DFT results

DFT (r2SCAN) predicts that strontium iridium indium silicide (Sr₂Ir₂InSi) [No. 99] has a bulk resistivity times mean free path along the axis where the product is largest of 24.1 ×10⁻¹⁶ Ω m².
DFT (r2SCAN) gives CaY2IrO6 [P21/c] a valence-band separation E_v1 − E_v2 within the VBM spin channel of 0.04 eV.